1. SnSi3C2Ge2 (space group Pmm2): DFT (r2SCAN) lattice constant a 3.394 Å, lattice constant b 3.652 Å, c 10.64 Å, ρ_calc 4.689 g cm⁻³, mean nearest-neighbour distance 2.122 Å, minimum first-shell distance around Si 1.952 Å
2. CuO, sheet: DFT-PBE density of states N(E) averaged over approximately EF ± 0.4 eV 0.477 states/eV per atom